Computed values

We ran r2SCAN+rVV10 on Ga₂Si₃O₇ in Cmc2₁ and found that its net magnetic moment is 0.00 μB/atom. We ran r2SCAN+rVV10 on ScCr₂Ga in Fm-3m and found that its volume is 16.1 Å³/atom. When Na₅Li₄Ta₃S₁₂ in P2/c is calculated with r²SCAN, the density is 3.87 g/cm³, the energy above competing phases is 7 meV/atom and the cohesive energy is 4.32 eV/atom. We ran r²SCAN on ThVB₄ in Cmmm and found that its largest atomic moment is 0.99 μB, its magnetisation is 0.00 T, its size of the spin polarisation at Fermi level is 0.0 % and its lead of parallel spins over the best other order is -57.8 meV per magnetic atom.